VCr5 (Cmmm)
functional: PBEsol
computed bandgap energy: 0.0 eV

monoclinic VMo₂S₄ (C2/m)
functional: HSE06
computed bandgap energy: 0.0 eV

trigonal AgPtB (P3̄m1), ε_[112̄0] = -3%, uniaxial
functional: HSE06
computed bandgap energy: 0.0 eV

α-tetrathiafulvalene (C₆H₄S₄), (001) in-plane biaxial strain of +1.5%
functional: r²SCANh
computed bandgap energy: 2.2 eV